Calculated properties

[r2SCAN] NaBiHf2O6 (C2/m), neutral O vacancy (3-fold site), 30-atom cell, from the pure elements (remark: doubtful): formation enthalpy = 4.42 eV
[r2SCAN] C5 Nb3 V1 W1 (R3m, #160), neutral niobium on the vanadium site (Nb_V), 40-atom cell, chemical potentials of the pure elements (remark: doubtful): formation enthalpy = -0.53 eV
[HSE06] Au1 Ru1 Zn2 (P4/mmm, #123), neutral gold vacancy (VAu), 32-atom cell, chemical potentials of the pure elements (remark: doubtful: it includes the strain energy of another functional's geometry): formation enthalpy = 1.41 eV
[HSE06] MoIrSi (Pnma), neutral Ir vacancy, 24-atom cell, from the pure elements (remark: doubtful: it includes the strain energy of another functional's geometry): formation enthalpy = 2.64 eV
[r2SCAN] Cu1 Ni6 Ru1 (P4/mmm, #123), neutral copper on the ruthenium site (CuRu), 32-atom cell, chemical potentials of the pure elements (remark: doubtful: it includes the strain energy of another functional's geometry): formation enthalpy = -0.27 eV
[r2SCAN] NbW3Al2N6 (P1), neutral C interstitial, 36-atom cell, from the pure elements: formation enthalpy = 1.13 eV
[HSE06] Ga6 Sr1 (P4/mmm, #123), neutral strontium self-interstitial (Sr_i), 28-atom supercell, Sr-rich conditions (remark: doubtful: it includes the strain energy of another functional's geometry): formation enthalpy = 3.70 eV
[rev-vdW-DF2] Mg2 O6 Sn3 Zn1 (Pm, #6), neutral magnesium vacancy (VMg) (site 2 of 2), 24-atom cell, chemical potentials of the pure elements: formation enthalpy = 5.56 eV
[r2SCAN] ZrCu4Al8 (Immm), neutral Al vacancy (site 3 of 4), 26-atom cell, from the pure elements: formation enthalpy = 0.32 eV
[r2SCAN] Al1 As7 In7 P1 (Pmm2, #25), neutral arsenic vacancy (VAs) (site 2 of 7), 32-atom cell, chemical potentials of the pure elements (remark: doubtful: it includes the strain energy of another functional's geometry): formation enthalpy = 2.47 eV
[SevenNet-l3i5 (machine-learned potential)] Cd3ZnTe4 (Pm), neutral Cd vacancy (site 3 of 3), 32-atom cell, from the pure elements: formation enthalpy = 1.43 eV
[HSE06] MgCd4Se2Te3 (Cm), neutral Se vacancy (site 2 of 2), 30-atom cell, from the pure elements (remark: doubtful: it includes the strain energy of another functional's geometry): formation enthalpy = 3.27 eV